DFT results

Within r2SCAN, Ba$_{2}$CuO$_{3}$ (Immm) (ε$_{biax}$ = +1.5% in the (001) plane) is found to have a volume per atom of 17.3 Å³/atom. Pb$_{4}$CGe$_{3}$ (P-4m2) (ε$_{biax}$ = -1.5% in the (001) plane) was studied in rev-vdW-DF2 (remark: without LO-TO splitting), where its top zone-centre optical mode equals 366 1/cm. LaYGa2Ge2 (P-3m1) was studied in PBEsol (remark: doubtful: the cell's symmetry or starting geometry may have kept it from a lower structure), where its bulk resistivity × MFP, c direction equals 34.40 10⁻¹⁶ Ω m². ordered Sn$_{0.5}$Ge$_{1.5}$C (Cm) (at 4 GPa) was studied in PBEsol+SOC (remark: doubtful), where its electronic DOS in a window of about ±0.2 eV centered on the Fermi energy equals 0.274 states/eV per atom. Hf$_{2}$Zr$_{2}$CN$_{3}$ (Pmm2) was studied in PBEsol, where its electronic DOS in a window of about ±0.2 eV centered on the Fermi energy equals 0.301 states/eV per atom, its shear modulus (VRH average) equals 176.6 GPa, its E$_{Hill}$ equals 434.3 GPa, its ν$_{VRH}$ equals 0.230, its v$_{L}$ (polycrystal) equals 6.950 km/s and its isotropic aggregate V$_{S}$ equals 4.117 km/s. Within PBEsol, rhombohedral LaCuO$_{3}$ (ε$_{biax}$ = -1.5% in the (10-10) plane) (remark: without LO-TO splitting) is found to have a top zone-centre optical mode of 612 1/cm. Within SOGGA11, Au$_{5}$Si (P-62m) is found to have an electronic DOS in a window of about ±0.2 eV centered on the Fermi energy of 0.328 states/eV per atom. LuScIn (P4/nmm) was studied in PBEsol, where its room-temperature resistivity equals 117.8 μΩ·cm. Ta$_{3}$Sn (Cmcm) was studied in HSE06, where its electronic DOS in a window of about ±0.2 eV centered on the Fermi energy equals 0.594 states/eV per atom. Cs$_{2}$PdS$_{2}$ (Immm) was studied in PBEsol (remark: doubtful), where its average electron effective mass equals 1.11 m_e. CuNb$_{5}$ (Cmmm) was studied in r2SCAN, where its bulk modulus K equals 174 GPa. Within r2SCAN, Ti$_{2}$CuSn (P4/mmm) is found to have a room-temperature resistivity of 24.0 μΩ·cm.